Relaxed structures from a DFT study of an adlayer of atomic Ni on Ni/Si-terminated NiSi(010) (axes b < a < c)

They can include metastable forms and reference structures, such as a clean host or a free molecule. Learned potentials proposed many of the starting structures, and made any amorphous part.

A slab (Ni41Si40), relaxed in rev-vdW-DF2 with the first 32 atoms held:
81
Lattice="11.2008 0 0 -5.6004 10.3126 0 0 0 22.5" pbc="T T F"
Ni 1.742 0.04 6
Ni 7.342 0.04 6
Si -0.473 0.931 6
Si 5.128 0.931 6
Ni 1.058 2.618 6
Ni 6.659 2.618 6
Si 3.273 3.509 6
Si 8.873 3.509 6
Ni 1.742 5.196 6
Ni 7.343 5.196 6
Si -0.473 6.087 6
Si 5.128 6.087 6
Ni 1.058 7.774 6
Ni 6.659 7.774 6
Si -2.328 8.666 6
Si 3.273 8.666 6
Si 2.328 1.647 7.682
Si 7.928 1.647 7.682
Ni -1.058 2.538 7.682
Ni 4.542 2.538 7.682
Si 0.473 4.225 7.682
Si 6.073 4.225 7.682
Ni -1.742 5.117 7.682
Ni 3.858 5.117 7.682
Si -3.273 6.803 7.682
Si 2.328 6.803 7.682
Ni -1.058 7.695 7.682
Ni 4.542 7.695 7.682
Si 0.473 9.382 7.682
Si 6.073 9.382 7.682
Ni -1.742 10.273 7.682
Ni 3.858 10.273 7.682
Si 8.859 3.507 9.341
Ni 1.758 5.211 9.35
Si -0.45 6.086 9.332
Ni 6.65 7.782 9.349
Si -2.348 8.675 9.337
Ni 7.339 0.05 9.359
Ni 1.741 0.055 9.368
Si -0.467 0.925 9.37
Si 5.126 0.952 9.354
Ni 1.058 2.629 9.361
Ni 6.657 2.631 9.36
Si 3.272 3.529 9.362
Ni 7.34 5.202 9.355
Si 5.122 6.101 9.367
Ni 1.062 7.788 9.36
Si 3.266 8.679 9.357
Si 7.943 1.64 11.036
Ni -1.07 2.542 11.025
Ni 4.519 2.571 11.032
Si 0.466 4.233 11.016
Si 6.079 4.23 11.049
Ni -1.724 5.1 10.991
Si -3.242 6.801 11.016
Ni -1.072 7.684 10.965
Ni 4.495 7.69 11.042
Si 6.085 9.33 11.026
Si 0.426 9.396 11.015
Ni -1.755 10.296 11.015
Ni 3.859 10.275 11.038
Si 2.314 1.647 11.072
Ni 3.895 5.152 11.09
Si 2.308 6.792 11.058
Ni 1.727 0.02 12.6
Ni 7.264 0.098 12.575
Ni 6.666 2.649 12.57
Ni 1.074 2.707 12.595
Ni 1.7 5.234 12.593
Ni 7.391 5.227 12.575
Ni 0.923 7.791 12.551
Si 5.145 0.947 12.674
Si 3.2 3.518 12.684
Si 8.811 3.464 12.695
Si -0.465 6.014 12.684
Si 5.29 6.121 12.681
Ni 6.82 7.781 12.673
Si 2.987 8.594 12.718
Si -2.286 8.653 12.68
Si -0.43 1.089 12.767
Ni 5.014 9.258 13.101

A slab (Ni41Si40), relaxed in rev-vdW-DF2 with the first 32 atoms held:
81
Lattice="11.2008 0 0 -5.6004 10.3126 0 0 0 22.5" pbc="T T F"
Ni 1.742 0.04 6
Ni 7.342 0.04 6
Si -0.473 0.931 6
Si 5.128 0.931 6
Ni 1.058 2.618 6
Ni 6.659 2.618 6
Si 3.273 3.509 6
Si 8.873 3.509 6
Ni 1.742 5.196 6
Ni 7.343 5.196 6
Si -0.473 6.087 6
Si 5.128 6.087 6
Ni 1.058 7.774 6
Ni 6.659 7.774 6
Si -2.328 8.666 6
Si 3.273 8.666 6
Si 2.328 1.647 7.682
Si 7.928 1.647 7.682
Ni -1.058 2.538 7.682
Ni 4.542 2.538 7.682
Si 0.473 4.225 7.682
Si 6.073 4.225 7.682
Ni -1.742 5.117 7.682
Ni 3.858 5.117 7.682
Si -3.273 6.803 7.682
Si 2.328 6.803 7.682
Ni -1.058 7.695 7.682
Ni 4.542 7.695 7.682
Si 0.473 9.382 7.682
Si 6.073 9.382 7.682
Ni -1.742 10.273 7.682
Ni 3.858 10.273 7.682
Ni 1.742 0.053 9.349
Si 5.132 0.943 9.347
Ni 6.657 2.628 9.35
Si -0.456 6.089 9.349
Si -2.34 8.676 9.34
Si 3.259 8.678 9.341
Ni 7.344 0.05 9.356
Si -0.469 0.938 9.353
Ni 1.053 2.629 9.358
Si 3.261 3.521 9.352
Si 8.869 3.512 9.354
Ni 1.745 5.206 9.369
Ni 7.343 5.2 9.368
Si 5.139 6.088 9.352
Ni 1.064 7.787 9.37
Ni 6.661 7.786 9.35
Si 2.316 1.629 11.05
Si 7.931 1.633 11.038
Ni -1.083 2.532 11.039
Ni 4.511 2.543 11.019
Si 0.461 4.204 11.05
Si 6.052 4.211 11.036
Ni -1.726 5.123 11.027
Si -3.252 6.806 11.026
Ni -1.066 7.704 10.999
Ni 4.53 7.701 10.975
Si 0.449 9.399 11.032
Si 6.07 9.378 11.035
Ni -1.737 10.285 11.017
Ni 3.874 10.269 11.034
Ni 3.883 5.13 11.053
Si 2.358 6.816 11.057
Ni 1.733 0.058 12.607
Ni 7.312 0.086 12.584
Ni 1.044 2.628 12.591
Ni 6.651 2.646 12.572
Ni 1.738 5.232 12.569
Ni 7.324 5.23 12.557
Si -0.384 6.082 12.641
Ni 1.048 7.831 12.556
Ni 6.699 7.819 12.581
Si -2.385 8.644 12.648
Si -0.411 0.876 12.697
Si 5.176 0.918 12.674
Si 3.171 3.479 12.659
Si 8.775 3.491 12.66
Si 5.187 6.069 12.713
Si 3.19 8.673 12.716
Ni 4.769 7.83 13.966

A slab (Ni44Si40), relaxed in rev-vdW-DF2 with the first 32 atoms held:
84
Lattice="11.2008 0 0 -5.6004 10.3126 0 0 0 22.5" pbc="T T F"
Ni 1.742 0.04 6
Ni 7.342 0.04 6
Si -0.473 0.931 6
Si 5.128 0.931 6
Ni 1.058 2.618 6
Ni 6.659 2.618 6
Si 3.273 3.509 6
Si 8.873 3.509 6
Ni 1.742 5.196 6
Ni 7.343 5.196 6
Si -0.473 6.087 6
Si 5.128 6.087 6
Ni 1.058 7.774 6
Ni 6.659 7.774 6
Si -2.328 8.666 6
Si 3.273 8.666 6
Si 2.328 1.647 7.682
Si 7.928 1.647 7.682
Ni -1.058 2.538 7.682
Ni 4.542 2.538 7.682
Si 0.473 4.225 7.682
Si 6.073 4.225 7.682
Ni -1.742 5.117 7.682
Ni 3.858 5.117 7.682
Si -3.273 6.803 7.682
Si 2.328 6.803 7.682
Ni -1.058 7.695 7.682
Ni 4.542 7.695 7.682
Si 0.473 9.382 7.682
Si 6.073 9.382 7.682
Ni -1.742 10.273 7.682
Ni 3.858 10.273 7.682
Ni 1.733 0.032 9.347
Si 5.152 0.942 9.327
Ni 1.04 2.605 9.334
Si 3.224 3.529 9.302
Si 8.862 3.534 9.344
Ni 7.334 0.049 9.355
Si -0.474 0.916 9.351
Ni 6.669 2.642 9.363
Ni 1.734 5.226 9.373
Ni 7.352 5.218 9.359
Si -0.47 6.072 9.402
Si 5.122 6.176 9.358
Ni 1.053 7.784 9.388
Ni 6.68 7.803 9.4
Si -2.308 8.643 9.364
Si 3.272 8.655 9.394
Ni -1.142 2.497 10.918
Ni 4.499 2.563 10.892
Ni 3.844 5.163 10.924
Ni -1.753 10.265 10.883
Si 2.33 1.648 10.982
Si 0.559 4.047 11.024
Si 6.015 4.248 10.975
Si -3.205 6.787 11.019
Si 0.416 9.407 11.011
Ni 3.829 10.273 10.964
Si 7.843 1.62 11.106
Ni -1.66 5.072 11.143
Si 2.295 6.837 11.127
Ni -1.051 7.639 11.117
Si -5.095 9.448 11.064
Ni 4.46 7.744 11.181
Ni 1.866 5.04 12.544
Ni 7.283 5.261 12.511
Ni 6.38 2.673 12.622
Ni 6.618 7.75 12.568
Ni 2.003 0.06 12.681
Ni 7.046 0.16 12.696
Si -0.195 6.004 12.734
Si 5.154 6.032 12.727
Ni 1.038 7.897 12.679
Si 8.621 3.52 12.762
Si 3.061 8.949 12.829
Si 4.276 1.409 12.928
Si -2.507 8.336 12.886
Ni 2.14 2.609 13.011
Si 4.02 3.919 12.985
Ni 9.198 1.399 13.081
Ni -0.326 3.674 13.074
Ni -0.761 9.589 13.068
Ni 5.149 9.633 13.087
Si 0.228 1.437 13.347

A slab (Ni44Si40), relaxed in rev-vdW-DF2 with the first 32 atoms held:
84
Lattice="11.2008 0 0 -5.6004 10.3126 0 0 0 22.5" pbc="T T F"
Ni 1.742 0.04 6
Ni 7.342 0.04 6
Si -0.473 0.931 6
Si 5.128 0.931 6
Ni 1.058 2.618 6
Ni 6.659 2.618 6
Si 3.273 3.509 6
Si 8.873 3.509 6
Ni 1.742 5.196 6
Ni 7.343 5.196 6
Si -0.473 6.087 6
Si 5.128 6.087 6
Ni 1.058 7.774 6
Ni 6.659 7.774 6
Si -2.328 8.666 6
Si 3.273 8.666 6
Si 2.328 1.647 7.682
Si 7.928 1.647 7.682
Ni -1.058 2.538 7.682
Ni 4.542 2.538 7.682
Si 0.473 4.225 7.682
Si 6.073 4.225 7.682
Ni -1.742 5.117 7.682
Ni 3.858 5.117 7.682
Si -3.273 6.803 7.682
Si 2.328 6.803 7.682
Ni -1.058 7.695 7.682
Ni 4.542 7.695 7.682
Si 0.473 9.382 7.682
Si 6.073 9.382 7.682
Ni -1.742 10.273 7.682
Ni 3.858 10.273 7.682
Ni 7.351 5.184 9.328
Si 5.141 6.072 9.334
Si 3.268 8.726 9.34
Ni 1.756 0.043 9.357
Ni 7.333 0.065 9.388
Si -0.459 0.948 9.365
Si 5.105 0.936 9.371
Ni 1.082 2.643 9.356
Ni 6.661 2.615 9.359
Si 3.295 3.538 9.388
Si 8.888 3.507 9.37
Ni 1.744 5.213 9.379
Si -0.472 6.123 9.361
Ni 1.056 7.795 9.361
Ni 6.658 7.78 9.351
Si -2.337 8.642 9.392
Ni -1.702 5.114 10.936
Ni 4.557 7.709 10.913
Si 2.351 1.63 11.004
Si 7.954 1.713 11.034
Ni -1.006 2.526 10.993
Ni 4.556 2.526 11.025
Si 6.072 4.221 10.98
Si 2.397 6.827 10.983
Si 0.419 9.376 11.014
Si 6.068 9.396 11.026
Si 0.49 4.216 11.06
Ni 3.943 5.148 11.098
Si -3.415 6.647 11.063
Ni -1.146 7.686 11.129
Ni -1.738 10.225 11.083
Ni 3.912 10.294 11.082
Ni 7.445 0.024 12.542
Ni 1.14 7.872 12.505
Ni 1.67 0.056 12.633
Ni 6.582 2.702 12.606
Ni 1.825 5.293 12.579
Ni 6.562 7.778 12.582
Si 5.396 0.782 12.744
Ni 1.202 2.657 12.652
Si 3.285 8.581 12.733
Si -0.339 0.994 12.772
Si 3.342 3.683 12.812
Ni 6.496 5.352 12.833
Si -0.269 6.194 12.756
Si -2.515 8.657 12.793
Si 4.543 6.51 13.027
Ni 3.432 1.549 13.124
Ni 8.909 1.953 13.088
Ni -0.752 4.069 13.099
Ni -2.443 6.368 13.113
Si 8.248 4.085 13.411

A slab (Ni44Si40), relaxed in rev-vdW-DF2 with the first 32 atoms held:
84
Lattice="11.2008 0 0 -5.6004 10.3126 0 0 0 22.5" pbc="T T F"
Ni 1.742 0.04 6
Ni 7.342 0.04 6
Si -0.473 0.931 6
Si 5.128 0.931 6
Ni 1.058 2.618 6
Ni 6.659 2.618 6
Si 3.273 3.509 6
Si 8.873 3.509 6
Ni 1.742 5.196 6
Ni 7.343 5.196 6
Si -0.473 6.087 6
Si 5.128 6.087 6
Ni 1.058 7.774 6
Ni 6.659 7.774 6
Si -2.328 8.666 6
Si 3.273 8.666 6
Si 2.328 1.647 7.682
Si 7.928 1.647 7.682
Ni -1.058 2.538 7.682
Ni 4.542 2.538 7.682
Si 0.473 4.225 7.682
Si 6.073 4.225 7.682
Ni -1.742 5.117 7.682
Ni 3.858 5.117 7.682
Si -3.273 6.803 7.682
Si 2.328 6.803 7.682
Ni -1.058 7.695 7.682
Ni 4.542 7.695 7.682
Si 0.473 9.382 7.682
Si 6.073 9.382 7.682
Ni -1.742 10.273 7.682
Ni 3.858 10.273 7.682
Ni 7.354 0.036 9.315
Si 3.266 3.567 9.343
Ni 1.055 7.767 9.347
Ni 6.673 7.806 9.346
Ni 1.739 0.061 9.38
Si 5.131 0.905 9.35
Si -0.481 0.975 9.37
Ni 1.062 2.631 9.383
Ni 6.655 2.625 9.355
Si 8.855 3.481 9.39
Ni 1.734 5.216 9.394
Ni 7.34 5.201 9.362
Si -0.485 6.068 9.364
Si 5.125 6.11 9.376
Si -2.312 8.718 9.361
Si 3.277 8.658 9.363
Ni 4.565 2.558 10.897
Ni 3.881 10.262 10.928
Si 2.428 1.632 11.002
Si 0.401 4.221 11.013
Si 6.058 4.255 11.036
Ni -1.773 5.099 11.037
Si -3.239 6.827 10.985
Si 2.312 6.845 11.049
Ni -1.046 7.688 10.982
Ni 4.56 7.682 10.993
Si 0.509 9.375 10.96
Si 6.051 9.397 11.044
Si 7.773 1.485 11.07
Ni -1.164 2.505 11.135
Ni 3.881 5.153 11.122
Ni -1.619 10.263 11.167
Ni 1.193 2.688 12.525
Ni 1.846 0.064 12.588
Ni 6.506 2.606 12.574
Ni 1.679 5.217 12.62
Ni 7.323 5.289 12.556
Ni 6.737 7.834 12.584
Ni 0.974 7.865 12.605
Si 3.279 3.499 12.714
Si -2.33 8.551 12.721
Ni 6.426 0.174 12.837
Si -0.248 1.068 12.839
Si 8.55 3.448 12.846
Si 5.259 6.144 12.798
Si -0.541 6.264 12.822
Si 4.481 1.386 13.018
Ni 8.737 1.141 13.106
Ni -0.612 4.12 13.14
Ni 3.289 7.098 13.092
Ni 4.811 9.256 13.099
Si 2.61 9.228 13.434

A slab (Ni44Si40), relaxed in rev-vdW-DF2 with the first 32 atoms held:
84
Lattice="11.2008 0 0 -5.6004 10.3126 0 0 0 22.5" pbc="T T F"
Ni 1.742 0.04 6
Ni 7.342 0.04 6
Si -0.473 0.931 6
Si 5.128 0.931 6
Ni 1.058 2.618 6
Ni 6.659 2.618 6
Si 3.273 3.509 6
Si 8.873 3.509 6
Ni 1.742 5.196 6
Ni 7.343 5.196 6
Si -0.473 6.087 6
Si 5.128 6.087 6
Ni 1.058 7.774 6
Ni 6.659 7.774 6
Si -2.328 8.666 6
Si 3.273 8.666 6
Si 2.328 1.647 7.682
Si 7.928 1.647 7.682
Ni -1.058 2.538 7.682
Ni 4.542 2.538 7.682
Si 0.473 4.225 7.682
Si 6.073 4.225 7.682
Ni -1.742 5.117 7.682
Ni 3.858 5.117 7.682
Si -3.273 6.803 7.682
Si 2.328 6.803 7.682
Ni -1.058 7.695 7.682
Ni 4.542 7.695 7.682
Si 0.473 9.382 7.682
Si 6.073 9.382 7.682
Ni -1.742 10.273 7.682
Ni 3.858 10.273 7.682
Si 5.154 0.986 9.332
Ni 1.023 2.608 9.338
Si 3.242 3.495 9.329
Ni 1.722 5.2 9.338
Si 5.153 6.117 9.331
Si -2.346 8.668 9.332
Ni 1.715 0.043 9.368
Ni 7.35 0.066 9.375
Si 10.694 0.915 9.414
Ni 6.678 2.662 9.373
Si 8.915 3.531 9.403
Ni 7.366 5.214 9.376
Si -0.456 6.062 9.351
Ni 1.078 7.783 9.371
Ni 6.672 7.784 9.364
Si 3.262 8.683 9.365
Ni 3.827 5.114 10.823
Ni -1.035 7.681 10.889
Ni 4.488 7.673 10.946
Ni -1.752 10.303 10.923
Si 2.33 1.674 10.99
Ni 4.499 2.55 11.031
Si 0.534 4.154 11.041
Si 6.025 4.304 11.013
Si -3.19 6.792 11.032
Si 0.392 9.414 10.979
Si 7.912 1.683 11.067
Ni -1.642 5.078 11.117
Si 2.27 6.764 11.093
Si 6.138 9.26 11.078
Ni 3.833 10.28 11.124
Ni -1.088 2.518 11.16
Ni 1.831 0.064 12.579
Ni 7.055 0.241 12.58
Ni 1.093 2.571 12.621
Ni 6.559 2.714 12.59
Ni 2.049 4.899 12.602
Ni 0.852 7.857 12.605
Si 8.693 3.537 12.703
Ni 7.288 5.31 12.663
Si -0.353 0.893 12.767
Ni -3.949 7.936 12.808
Si 4.897 0.984 12.892
Si 0.03 5.74 12.883
Si 2.875 8.897 12.856
Si -1.831 8.994 12.884
Ni 4.816 4.574 12.953
Si 3.263 2.95 13.094
Ni -1.854 6.774 13.065
Ni 3.416 6.788 13.111
Ni 5.067 8.978 13.101
Si 5.572 6.652 13.449

A slab (Ni48Si40), relaxed in rev-vdW-DF2 with the first 32 atoms held:
88
Lattice="11.2008 0 0 -5.6004 10.3126 0 0 0 22.5" pbc="T T F"
Ni 1.742 0.04 6
Ni 7.342 0.04 6
Si -0.473 0.931 6
Si 5.128 0.931 6
Ni 1.058 2.618 6
Ni 6.659 2.618 6
Si 3.273 3.509 6
Si 8.873 3.509 6
Ni 1.742 5.196 6
Ni 7.343 5.196 6
Si -0.473 6.087 6
Si 5.128 6.087 6
Ni 1.058 7.774 6
Ni 6.659 7.774 6
Si -2.328 8.666 6
Si 3.273 8.666 6
Si 2.328 1.647 7.682
Si 7.928 1.647 7.682
Ni -1.058 2.538 7.682
Ni 4.542 2.538 7.682
Si 0.473 4.225 7.682
Si 6.073 4.225 7.682
Ni -1.742 5.117 7.682
Ni 3.858 5.117 7.682
Si -3.273 6.803 7.682
Si 2.328 6.803 7.682
Ni -1.058 7.695 7.682
Ni 4.542 7.695 7.682
Si 0.473 9.382 7.682
Si 6.073 9.382 7.682
Ni -1.742 10.273 7.682
Ni 3.858 10.273 7.682
Ni 7.321 0.037 9.34
Si -0.457 0.944 9.306
Ni 1.057 7.764 9.349
Ni 1.758 0.034 9.352
Si 5.163 0.96 9.373
Ni 1.093 2.62 9.361
Ni 6.687 2.672 9.412
Si 3.319 3.541 9.382
Si 8.886 3.563 9.416
Ni 1.703 5.2 9.373
Ni 7.324 5.257 9.395
Si -0.541 6.119 9.401
Si 5.067 6.164 9.411
Ni 6.672 7.801 9.353
Si 3.256 8.599 9.36
Si -2.259 8.688 9.385
Ni 3.788 10.206 10.812
Si 2.547 1.623 10.867
Si 0.246 4.209 10.863
Si 5.908 9.403 10.9
Si 7.984 1.619 11.007
Ni -1.03 2.404 10.973
Si 5.952 4.387 10.982
Ni 3.777 5.072 11.039
Si 2.355 6.816 11.021
Si -3.199 7.002 11.02
Ni -1.638 10.217 11.021
Ni 4.642 2.522 11.085
Ni -0.972 7.675 11.065
Si 0.551 9.345 11.059
Ni -1.823 5.164 11.168
Ni 4.489 7.659 11.2
Ni 1.322 2.731 12.318
Ni 1.402 0.324 12.406
Ni 6.796 2.889 12.428
Ni 1.462 5.17 12.408
Ni 7.184 5.552 12.548
Ni 6.715 8.154 12.613
Ni 1.941 10.197 12.624
Ni 1.157 7.685 12.668
Si 5.614 1.129 12.891
Ni 4.747 9.836 12.967
Ni 3.452 1.48 13.108
Ni 8.94 1.814 13.125
Si -0.433 6.15 13.066
Ni -2.289 7.267 13.149
Si 3.038 3.786 13.226
Ni -0.589 3.88 13.162
Ni 5.091 4.405 13.19
Ni -0.542 9.324 13.173
Ni 3.279 6.271 13.338
Si 8.484 4.008 13.358
Si 5.381 6.624 13.397
Si -2.711 9.432 13.438
Si -0.132 1.577 13.523
Si 3.122 8.463 13.475

A slab (Ni48Si40), relaxed in rev-vdW-DF2 with the first 32 atoms held:
88
Lattice="11.2008 0 0 -5.6004 10.3126 0 0 0 22.5" pbc="T T F"
Ni 1.742 0.04 6
Ni 7.342 0.04 6
Si -0.473 0.931 6
Si 5.128 0.931 6
Ni 1.058 2.618 6
Ni 6.659 2.618 6
Si 3.273 3.509 6
Si 8.873 3.509 6
Ni 1.742 5.196 6
Ni 7.343 5.196 6
Si -0.473 6.087 6
Si 5.128 6.087 6
Ni 1.058 7.774 6
Ni 6.659 7.774 6
Si -2.328 8.666 6
Si 3.273 8.666 6
Si 2.328 1.647 7.682
Si 7.928 1.647 7.682
Ni -1.058 2.538 7.682
Ni 4.542 2.538 7.682
Si 0.473 4.225 7.682
Si 6.073 4.225 7.682
Ni -1.742 5.117 7.682
Ni 3.858 5.117 7.682
Si -3.273 6.803 7.682
Si 2.328 6.803 7.682
Ni -1.058 7.695 7.682
Ni 4.542 7.695 7.682
Si 0.473 9.382 7.682
Si 6.073 9.382 7.682
Ni -1.742 10.273 7.682
Ni 3.858 10.273 7.682
Si -0.454 0.973 9.337
Ni 6.626 2.615 9.314
Si 8.812 3.437 9.283
Si 3.262 3.529 9.338
Ni 7.309 5.186 9.331
Si -0.423 6.122 9.296
Ni 7.307 0.037 9.384
Ni 1.759 0.076 9.406
Si 5.111 0.906 9.368
Ni 1.062 2.655 9.363
Ni 1.748 5.234 9.374
Si 5.147 6.105 9.37
Ni 1.079 7.811 9.388
Ni 6.704 7.797 9.415
Si -2.275 8.709 9.4
Si 3.259 8.68 9.353
Ni -1.738 5.008 10.705
Ni 4.558 2.522 10.905
Ni 4.563 7.726 10.933
Ni 9.443 0.026 10.966
Si 7.895 1.687 10.975
Ni -1.119 2.533 11.047
Si 0.408 4.25 10.992
Si 6.049 4.195 11.014
Ni 3.852 5.071 10.955
Ni -1.02 7.575 10.995
Ni 3.918 0.083 11.131
Si 2.293 1.751 11.086
Si -3.274 6.54 11.095
Si 2.414 6.84 11.075
Si 0.42 9.359 11.137
Si 5.947 9.53 11.051
Ni -3.292 8.677 11.566
Ni 7.455 0.092 12.584
Ni 6.604 2.448 12.631
Ni 7.606 4.729 12.568
Ni 1.324 5.506 12.624
Ni 1.021 2.869 12.687
Ni 1.294 7.952 12.729
Ni 1.473 0.404 12.83
Si 3.479 8.787 12.808
Si 10.53 1.06 12.884
Ni -1.003 4.514 12.909
Ni 3.441 2.118 13.016
Si 5.266 0.698 13.088
Ni 5.094 4.242 13.083
Ni 3.787 6.51 13.105
Ni 5.795 8.403 13.132
Ni -1.155 8.832 13.136
Si 8.763 2.768 13.193
Si 2.918 4.226 13.333
Ni -2.778 6.869 13.318
Si 6.081 6.199 13.395
Si -0.512 6.663 13.358
Si -3.302 8.932 13.983
Ni 3.505 0.359 14.518

A slab (Ni48Si40), relaxed in rev-vdW-DF2 with the first 32 atoms held:
88
Lattice="11.2008 0 0 -5.6004 10.3126 0 0 0 22.5" pbc="T T F"
Ni 1.742 0.04 6
Ni 7.342 0.04 6
Si -0.473 0.931 6
Si 5.128 0.931 6
Ni 1.058 2.618 6
Ni 6.659 2.618 6
Si 3.273 3.509 6
Si 8.873 3.509 6
Ni 1.742 5.196 6
Ni 7.343 5.196 6
Si -0.473 6.087 6
Si 5.128 6.087 6
Ni 1.058 7.774 6
Ni 6.659 7.774 6
Si -2.328 8.666 6
Si 3.273 8.666 6
Si 2.328 1.647 7.682
Si 7.928 1.647 7.682
Ni -1.058 2.538 7.682
Ni 4.542 2.538 7.682
Si 0.473 4.225 7.682
Si 6.073 4.225 7.682
Ni -1.742 5.117 7.682
Ni 3.858 5.117 7.682
Si -3.273 6.803 7.682
Si 2.328 6.803 7.682
Ni -1.058 7.695 7.682
Ni 4.542 7.695 7.682
Si 0.473 9.382 7.682
Si 6.073 9.382 7.682
Ni -1.742 10.273 7.682
Ni 3.858 10.273 7.682
Ni 1.722 0.036 9.34
Si 5.142 0.944 9.307
Ni 6.658 7.765 9.349
Ni 7.357 0.033 9.352
Si -0.437 0.958 9.371
Ni 6.693 2.62 9.361
Ni 1.087 2.672 9.412
Si 8.919 3.54 9.382
Si 3.284 3.563 9.416
Ni 7.304 5.2 9.372
Ni 1.723 5.257 9.395
Si 5.06 6.119 9.4
Si -0.534 6.163 9.41
Ni 1.072 7.801 9.353
Si -2.343 8.599 9.361
Si 3.341 8.689 9.386
Ni -1.813 10.206 10.816
Si 8.147 1.623 10.867
Si 5.847 4.209 10.862
Si 0.307 9.404 10.9
Si 2.382 1.618 11.009
Ni 4.569 2.405 10.973
Si 0.351 4.386 10.981
Ni -1.823 5.071 11.039
Si -3.243 6.815 11.019
Si 2.402 7.003 11.019
Ni 3.964 10.218 11.021
Ni -0.958 2.521 11.085
Ni 4.629 7.676 11.065
Si -5.047 9.345 11.059
Ni 3.779 5.164 11.168
Ni -1.11 7.658 11.198
Ni 6.923 2.731 12.319
Ni 7.002 0.324 12.406
Ni 1.193 2.889 12.429
Ni 7.065 5.169 12.406
Ni 1.583 5.552 12.546
Ni 1.115 8.153 12.611
Ni -3.659 10.195 12.627
Ni 6.762 7.686 12.667
Si 0.013 1.125 12.888
Ni -0.851 9.833 12.97
Ni 9.052 1.48 13.108
Ni 3.339 1.813 13.125
Si 5.17 6.153 13.06
Si 8.639 3.785 13.226
Ni 5.013 3.882 13.161
Ni -0.51 4.408 13.19
Ni 3.311 7.263 13.151
Ni 5.06 9.319 13.173
Ni -2.32 6.272 13.336
Si 2.884 4.006 13.353
Si -0.217 6.626 13.401
Si 2.891 9.43 13.434
Si 5.468 1.577 13.523
Si -2.477 8.464 13.483

A slab (Ni48Si40), relaxed in rev-vdW-DF2 with the first 32 atoms held:
88
Lattice="11.2008 0 0 -5.6004 10.3126 0 0 0 22.5" pbc="T T F"
Ni 1.742 0.04 6
Ni 7.342 0.04 6
Si -0.473 0.931 6
Si 5.128 0.931 6
Ni 1.058 2.618 6
Ni 6.659 2.618 6
Si 3.273 3.509 6
Si 8.873 3.509 6
Ni 1.742 5.196 6
Ni 7.343 5.196 6
Si -0.473 6.087 6
Si 5.128 6.087 6
Ni 1.058 7.774 6
Ni 6.659 7.774 6
Si -2.328 8.666 6
Si 3.273 8.666 6
Si 2.328 1.647 7.682
Si 7.928 1.647 7.682
Ni -1.058 2.538 7.682
Ni 4.542 2.538 7.682
Si 0.473 4.225 7.682
Si 6.073 4.225 7.682
Ni -1.742 5.117 7.682
Ni 3.858 5.117 7.682
Si -3.273 6.803 7.682
Si 2.328 6.803 7.682
Ni -1.058 7.695 7.682
Ni 4.542 7.695 7.682
Si 0.473 9.382 7.682
Si 6.073 9.382 7.682
Ni -1.742 10.273 7.682
Ni 3.858 10.273 7.682
Ni 1.706 0.043 9.346
Si 5.156 0.965 9.304
Ni 1.069 7.799 9.35
Ni 6.632 7.77 9.335
Si -2.38 8.624 9.306
Ni 7.366 0.04 9.352
Si -0.451 0.946 9.372
Ni 6.702 2.633 9.366
Ni 1.095 2.653 9.403
Si 3.293 3.546 9.418
Si 8.927 3.546 9.402
Ni 1.731 5.241 9.401
Ni 7.307 5.199 9.382
Si -0.511 6.144 9.386
Si 5.063 6.103 9.405
Si 3.326 8.674 9.389
Ni -1.8 10.216 10.771
Si 8.153 1.623 10.882
Si 5.911 4.221 10.932
Si 0.338 9.413 10.898
Si 2.389 1.603 11.022
Ni 4.583 2.423 10.992
Si 0.343 4.338 10.972
Ni -1.787 5.144 11.025
Si -3.263 6.847 11
Si 2.359 6.95 11.037
Ni 3.939 10.194 11.039
Ni -0.947 2.482 11.054
Ni -1.122 7.71 11.075
Ni 4.598 7.665 11.073
Si -5.062 9.34 11.072
Ni 3.793 5.144 11.167
Ni 7.028 0.286 12.42
Ni 6.963 2.715 12.364
Ni 1.201 2.869 12.437
Ni 7.213 5.179 12.445
Ni 1.507 5.491 12.577
Ni 1.018 8.033 12.601
Ni -3.625 10.123 12.647
Ni 6.754 7.682 12.682
Si 5.213 6.11 12.945
Si -0.545 6.415 12.948
Ni -0.884 9.798 12.923
Si 0.05 1.114 12.965
Ni 9.077 1.498 13.125
Ni 3.323 1.785 13.143
Ni 5.037 3.869 13.186
Ni -0.673 4.174 13.164
Ni 3.282 7.116 13.157
Ni 5.066 9.313 13.173
Si -2.382 8.233 13.334
Si 2.891 9.292 13.319
Si 2.899 4.002 13.351
Si 5.452 1.537 13.465
Si 8.468 3.691 13.661
Ni -2.421 6.037 13.978
